Crystal; Symmetry; Case; Functional; E_surf [J m⁻²]
CrWO₄ (010); Cmmm, No. 65; -; r²SCAN; 1.02
SrCd₂As₂ (101̄2); P3̄m1, No. 164; -; r²SCAN+rVV10; 0.77
diselenium diiodide (010); Aea2, No. 41; -; r²SCAN+rVV10; 0.17
Fe₅Pt₃ (110); Cmmm, No. 65; -; r²SCAN; 2.07
Rh₄SiAs₃ (101̄); Pm, No. 6; -; r²SCAN; 1.25
CaLa₂Se₄ (100); I4̄2d, No. 122; another termination; r²SCAN; 0.65
YSc₂O₄ (001); Cmcm, No. 63; -; r²SCAN; 1.39
Ni₇AlAs₂ (103); I4/mmm, No. 139; without spin polarization; r²SCAN; 1.58